| Formula | Symmetry | Case | Method | Cell volume per atom [Å^3/atom] |
|---|---|---|---|---|
| V3Ag4 | P6/mmm | - | r²SCAN | 15.5 |
| Ti2Ru3Al | P4/mmm, no. 123 | +3.6% biaxial strain in the (001) plane | PBEsol | 14.5 |